Simulation summary

| formula | space group | theory | B/G | longitudinal sound velocity [km s⁻¹] | transverse elastic wave velocity vt [km s⁻¹] | average sound speed v_avg [km s⁻¹] | TD [K] | κph,min [W/(m K)] |
|---|---|---|---|---|---|---|---|---|
| triclinic Li3Zr4F19 | P-1 | r2SCAN meta-GGA | 1.46 | 4.47 | 2.67 | 2.96 | 372 | 0.98 |